First-principles data

When Ga2BAs3 in P3m1 (+1.2% biaxial strain in the (10-10) plane) is calculated with PBE, the strain energy is 2.773 meV/atom and the ⟨σ∥⟩ (tension positive) is 1.872 GPa. We ran PET-OMAD-S (machine-learned potential) on tetragonal germanium dioxide (-1.5% uniaxial strain along [001]) and found that its strain energy is 2.817 meV/atom and its uniaxial normal stress (compression negative) is -6.409 GPa.